| Formula | Case | Theory | Remark | Molecular adsorption energy (negative if bound) [eV] |
|---|---|---|---|---|
| SiOCH, modeled as methylated amorphous SiO₂ with 2.8 Si-CH₃ and 1.4 OH per nm² | diethyl sulfide adsorbed, slab cell with a surface area of 1.45 nm² | HSE06-D3(BJ)//r²SCAN+rVV10 | not checked against measurements; one patch of a glass that a learned potential made; the slab may have a lower form | -0.81 |